Calculated properties

crystal  symmetry  case  functional  remark  result
orthorhombic lanthanum indium oxide  -  La vacancy hopping, ion charge: 3, path: the easiest  HSE06 on a learned potential's paths  -  E_mig 2.97 eV
ZnSe  F-43m  Si migration by the interstitial mechanism, zinc-blende, charge +2  DFT-r2SCAN  -  three-dimensional migration energy 0.63 eV
Al2O3  -  F migration by the vacancy mechanism, corundum, on O's site, paired with a vacancy of O, charge +3  DFT-HSE06  The guest and the vacancy have formal charges of one sign, so they may repel, and be kept together only by the definition; this method missed its lab check  three-dimensional diffusion barrier 1.50 eV
BAs (boron monoarsenide)  -  Cr hopping between interstitial positions, zinc-blende, neutral charge state  RPA+ on r2SCAN's orbitals  At the highest saddle the closed shell isn't the lowest electronic state; If the spin changes on the way, to 4 unpaired electrons, the barrier in r2SCAN could be as low as 1.86 eV; If the spin changes on the way, to 4 unpaired electrons, the barrier in HSE06 could be as low as 1.51 eV; If the spin changes on the way, to 2 unpaired electrons, the barrier in r2SCAN in the smaller cell could be as low as 2.58 eV; r2SCAN's own value at that k-point differs by 0.39 eV from that with the cell's usual sampling, so the defect's levels disperse or its state differs; this method missed its lab check  three-dimensional diffusion barrier 3.43 eV
rock-salt magnesia  -  Mg vacancy hopping, ion charge: 2, path: the easiest  r2SCAN on a learned potential's paths  -  E_mig 2.19 eV
GaAs  -  Sn migration by the vacancy mechanism, zinc-blende, on Ga's site, paired with a vacancy of Ga, charge -2  DFT-r2SCAN  this method missed its lab check  three-dimensional diffusion barrier 2.17 eV
V4Zn5  I4/mmm  Zn migration by the vacancy mechanism, path: the easiest  r2SCAN on a learned potential's paths  -  E_mig 0.40 eV
HfO2  -  Zr migration by the interstitial mechanism, monoclinic, charge +2  DFT-r2SCAN  this method missed its lab check  activation energy for migration along [1 0 1] 2.36 eV
ZnO (zinc(II) oxide)  P6_3mc  Vac_Zn-mediated Ca_Zn diffusion, wurtzite, 2- charge state  DFT-r2SCAN  -  energy barrier for migration within the (0 0 1) plane 1.17 eV; highest TS energy among impurity hops 0.31 eV; upper-bound migration barrier for 3D percolation 1.24 eV
SnO (stannous oxide)  P4/nmm  W hopping between interstitial positions, tetragonal, 3+ charge state, unpaired electrons: 1  DFT-HSE06  r2SCAN's barrier changed by +0.41 eV from the smaller supercell to the larger, so it may not be converged in the cell's size  energy barrier for migration within the (0 0 1) plane 2.22 eV
BN (boron nitride)  F-43m  Ca hopping between interstitial positions, zinc-blende, 2+ charge state  DFT-HSE06  In r2SCAN a form with the displaced host atom further from the guest, or the host further rearranged, lies up to 0.3 eV below the lowest compact form  three-dimensional migration energy 2.27 eV
SnO2 (stannic oxide)  P4_2/mnm  W hopping between interstitial positions, rutile, 3+ charge state, unpaired electrons: 1  DFT-HSE06  r2SCAN's barrier changed by +0.36 eV from the smaller supercell to the larger, so it may not be converged in the cell's size; In r2SCAN, at the lowest form, a mostly filled level lies 0.40 eV above the host's conduction edge, so with that method's gap the defect may not hold this charge there  energy barrier for migration within the (0 0 1) plane 1.64 eV
weberite strontium pyroantimonate  -  Sr hopping between interstitial positions, ion charge: 2, path: the easiest  r2SCAN on a learned potential's paths  -  E_mig 0.06 eV
AlAs (aluminium arsenide)  -  Sn hopping between interstitial positions, zinc-blende, neutral charge state  RPA+ on HSE06's orbitals  -  three-dimensional diffusion barrier 0.79 eV
stannite CCdTS  -  Cu hopping between interstitial positions, ion charge: 1, path: the easiest  HSE06 on a learned potential's paths  -  E_mig 0.16 eV
ZnTe  -  Mo migration by the interstitial mechanism, zinc-blende, charge 0  RPA+ on HSE06's orbitals  The search reached its limit of time before it had tried every likely hop, so a lower path is likelier than usual; At the highest saddle the closed shell isn't the lowest electronic state; If the spin changes on the way, to 4 unpaired electrons, the barrier in r2SCAN could be as low as 0.58 eV; If the spin changes on the way, to 4 unpaired electrons, the barrier in HSE06 could be as low as 0.59 eV; If the spin changes on the way, to 2 unpaired electrons, the barrier in r2SCAN in the smaller cell could be as low as 1.16 eV; this method missed its lab check  three-dimensional diffusion barrier 2.02 eV